transition-state theory on HSE06-D3(BJ)//r2SCAN+rVV10 gives HfCl4 adsorbed on a full inhibitor layer of dichlorodimethylsilane (bound by SiMe2Cl2 + H* → SiC2H6Cl* + HCl; 2.6 per nm²), less one molecule per cell, on amorphous Si3N4 with surface densities of 4.3 NH2 and 4.3 NH per nm² (1.16 nm² slab cell, gas phase at 10 Pa) (remark: not checked against measurements; one patch of a glass that a learned potential made; the slab has a lower form; with estimated vibrations) a log₁₀ of the equilibrium fractional surface coverage of the undissociated molecule at 250 °C, reactions excluded of 0.0.

rev-vdW-DF2 gives the reaction cyclo[CCCCHCHCH]* → CCHCHCHCC* on Ir(211) (remark: not checked against measurements) a reaction energy E_rxn, non-interacting separate adsorbates of -0.30 eV.

transition-state theory on rev-vdW-DF2//r2SCAN+rVV10 predicts that dicarbonyl(cyclopentadienyl)(ethyl)ruthenium adsorbed on bare TiSi2 (C54) (001) (slab cell with a surface area of 1.57 nm²) (remark: not checked against measurements; includes a rearrangement of the surface; the adsorbed molecule has a nearly broken bond; the slab has a lower form) has an Arrhenius activation energy for molecular desorption (250 °C) of 2.57 eV, a log10[k_des,mol (s⁻¹)] at 150 °C of -8.3, a log10[k_des,mol (s⁻¹)] at 250 °C of -2.4, a log10[k_des,mol (s⁻¹)] at 350 °C of 1.6 and a log10[k_des,mol (s⁻¹)] at 450 °C of 4.4.

HSE06 hybrid DFT gives the F_{O}-Mg_{Si} complex in low quartz (SiO2) (charge 0, spin 1/2, about C1 symmetry, nucleus: O with 2 Si at 1.60 to 1.62 Å, 2.56 Å from the atom with the most spin) (remark: HSE06, which gave the structure, may spread the hole too far) a smallest-magnitude principal value of the ¹⁷O hyperfine tensor of 0.12 MHz, an oxygen-17 hyperfine interaction tensor eigenvalue with the middle absolute value of -0.18 MHz, a ¹⁷O A-tensor eigenvalue of largest magnitude of -21.8 MHz and a core contribution to the ¹⁷O Fermi contact term of 5.71 MHz.

HSE06 hybrid DFT predicts that the Sb_{Ta} defect in anosovite-type Ta3N5 (8f Wyckoff site, 6 N neighbours, mean distance 2.09 Å) has a nearest-neighbour Sb–N distance, charge state 0 of 2.00 Å and a Sb displacement from the ideal lattice site, charge state 0 of 0.05 Å.

r2SCAN meta-GGA predicts that F on O's site in amorphous In-Ga-Zn oxide (In:Ga:Zn = 5:1:6) (at an O site originally bonded to In at 2.14 Å, In at 2.20 Å, In at 2.21 Å, Fermi level at the conduction band minimum, against ½F2 and ½O2) (remark: a learned potential made the glass; not checked against measurements; one site in one model) has an energy required to form the defect in charge state +1 of -1.82 eV.

r2SCAN meta-GGA predicts that the C_{Ge} defect in diamond-cubic Ge (uncharged) has an interatomic separation r(C-Ge) for the 4 Ge atoms closest to C of 2.11 Å and a harmonic carbon–germanium stretch constant for the 4 closest germanium atoms of 4.8 eV/Å².

r2SCAN meta-GGA gives an In atom (neighbours O at 2.00, 2.06, 2.10, 2.18 and 2.33 Å; nearest metal In at 3.24 Å; 2.87 Å from the defect) at interstitial H (charge +1; as a hydroxyl; nearest metals In at 2.5 Å, In at 2.6 Å, In at 2.7 Å, In at 2.9 Å and In at 3.0 Å) in non-crystalline In-Zn oxide of metal composition In:Zn = 5:1 (remark: such values missed their lab check, which had only other elements; a learned potential made the glass) a quadrupole coupling constant C_Q of ¹¹⁵In of -224 MHz and an EFG tensor asymmetry of 0.87.